Simulation summary

According to r2SCAN meta-GGA, a native Ge interstitial (Ge_{i}) in α-Ge (defect charge 0, lattice constants taken from experiment) (remark: such values missed their lab check; one k-point can split like atoms by about 0.3 eV) has a Ge 2p binding-energy shift from the defect-free crystal in the initial-state approximation (average of 2 atoms 1.3 Å from the defect center) of -0.28 eV, a Ge 2p binding-energy shift from the defect-free crystal in the initial-state approximation (average of 2 atoms 2.4 Å from the defect center) of 0.18 eV, a Ge 2p binding-energy shift from the defect-free crystal in the initial-state approximation (average of 2 atoms 2.9 Å from the defect center) of -0.29 eV, a Ge 2p binding-energy shift from the defect-free crystal in the initial-state approximation (average of 4 atoms 3.7 Å from the defect center) of 0.10 eV, a Ge 2p binding-energy shift from the defect-free crystal in the initial-state approximation (average of 2 atoms 4.2 Å from the defect center) of -0.14 eV and a Ge 2p binding-energy shift from the defect-free crystal in the initial-state approximation (average of 4 atoms 4.6 Å from the defect center) of 0.04 eV.